Computed values

compound  symmetry  case  theory  remark  result
Cu2GeTe3 (copper germanium telluride)  Imm2, #44  -  PET-OMat-S (machine-learned potential)  -  softest optical mode frequency at q = 0 (negative if unstable) 44.72 cm^-1
AlLi2O4Y  I-42m, #121  -  r2SCAN meta-GGA  -  mh* (harmonic average over directions) 2.201 mₑ
HfS  I41md  -  HSE06 hybrid DFT  -  volume 17 A^3/atom
Pd6WZn  P4/mmm, #123  -  HSE06 hybrid DFT  doubtful: it includes the strain energy of another functional's geometry  ΔEf -0.3 eV per atom
In2NNi6  Fm-3m, #225  -  DFT (PBEsol)  -  bulk modulus 182 GPa
BaGe2LaRh2  P4mm, #99  -  DFT (PBEsol)  -  volume 23 A^3/atom
Hf2Si (dihafnium silicide)  I4/mcm, #140  -1.2% equibiaxial strain in (001)  HSEsol  -  softest optical mode frequency at q = 0 (negative if unstable) 107.2 cm^-1
Zn2AlBiO6  R3  -1% biaxial strain in the (11-20) plane  r2SCAN meta-GGA  without LO-TO splitting  highest phonon wavenumber at q = 0 (without LO–TO splitting) 639 cm^-1
Bi2S2Te  C2/m  -1.5% uniaxial strain along [100]  rVV10  doubtful: it relaxed to a cell whose proportions differ from the given one's by over 8%  E_strain 1.097 meV atom⁻¹; uniaxial tensile stress (negative in compression) -0.784 GPa
AgCu2SbTe4  I-42m, #121  +1.5% biaxial (110) strain at constant perpendicular cell length  vdW-DF-cx  -  density of states N(E) averaged over approximately EF ± 0.2 eV 0.276 states/eV per atom
As4B3Ga  P3m1, #156  -  DFT (PBEsol)  without LO-TO splitting  highest phonon wavenumber at q = 0 (without LO–TO splitting) 666 cm^-1
Au2Cu2InSn  I4mm  -  DFT (PBEsol)  -  volume 18 A^3/atom
Li3Zn  Pm-3m, #221  -  PET-OMAD-S (machine-learned potential)  -  volume 16 A^3/atom
Au2Zr  I4/mmm, #139  -  DFT-LDA  -  calculated band gap Eg 0.0 eV
PdPtTi6  Pm-3, #200  -  HISS  without LO-TO splitting  highest phonon wavenumber at q = 0 (without LO–TO splitting) 301 cm^-1
Fr2H4PdPt  Amm2, #38  -  SCAN  doubtful: it includes the strain energy of another functional's geometry  alloy formation enthalpy from the Cmcm parent compounds FrPdH2 and FrPtH2 -34.62 meV atom⁻¹
chalcopyrite BCuSe2  -  uniaxially strained by -3% along [001]  PET-OMAD-S+D3(BJ) (machine-learned potential)  -  volume 16 A^3/atom
AuCaSbSr  F-43m, #216  uniaxially strained by +1.5% along [100]  r2SCAN meta-GGA  -  volume 29 A^3/atom
CGaGd3  Pm-3m, #221  -  PBEsol+SOC  -  density of states N(E) averaged over approximately EF ± 0.2 eV 0.508 states/eV per atom; maximum spin magnetic moment on a single atom 6.781 μB; maximum absolute m_orb over all atomic sites 0.028 μB
AgC4N3 (silver tricyanomethanide)  Ima2, #46  -  PET-OMat-S+D3(BJ) (machine-learned potential)  -  softest optical mode frequency at q = 0 (negative if unstable) 41.37 cm^-1
Cd3S4SeZn2  R3m, #160  uniaxially strained by -1% along [11-20]  HSE06 hybrid DFT  -  softest optical mode frequency at q = 0 (negative if unstable) 28.92 cm^-1
CdSnP2 (cadmium tin phosphide)  I-42d, #122  using the ZnSnP2 cell parameters  r2SCAN meta-GGA  -  avg. NN distance rNN 2.443 Å; mean distance d_avg of the 4 nearest atoms from the Cd site 2.460 Å
AsP6Sb  R3, #146  -  DFT-LDA  -  bulk modulus 44 GPa
Ga3La  Pmmn, #59  -  rev-vdW-DF2  -  calculated band gap Eg 0.0 eV